Calculations on the reaction O-AlMe2* + O3 → O-AlMe(OOOMe)* (oxidant's insertion; following O-H* + AlMe3 → O-AlMe2* + CH4; the grafted Al is bonded to one O and one OH of the surface) on hydroxylated α-cristobalite SiO2(101) with 4.9 single silanols per nm² (surface supercell of 1.63 nm²) with transition-state theory on r2SCAN+rVV10 (remark: not checked against measurements; a barrierless path may exist; a lower path may exist; one determinant describes ozone poorly; the surface has already gained unpaired spins) yield a log10 of the rate constant of crossing the barrier in s⁻¹ (from the adsorbed state, 100 °C) of 11.0, a log10 of the rate constant of crossing the barrier in s⁻¹ (from the adsorbed state, 200 °C) of 11.2, a log10 of the rate constant of crossing the barrier in s⁻¹ (from the adsorbed state, 300 °C) of 11.3 and a log10 of the rate constant of crossing the barrier in s⁻¹ (from the adsorbed state, 400 °C) of 11.4. With r2SCAN+rVV10, we obtain for a shorted Hf0.5Zr0.5O2-based FeCAP (Pca21 phase, (001) orientation) with CoSi2(001) electrodes terminated by cobalt (abrupt-interface monodomain model, ordered alloy, film thickness of 8 cation sheets, CoSi2 in the fluorite structure epitaxially strained to the film, P vs. cubic fluorite) (remark: this method missed its lab check; the electrode is strained by up to 5.1%; includes any change in the interface's bonding) a change in the electron barrier on polarization switching (pointing away from the electrode minus toward it) of -1.59 eV and an effective screening length of -0.097 Å.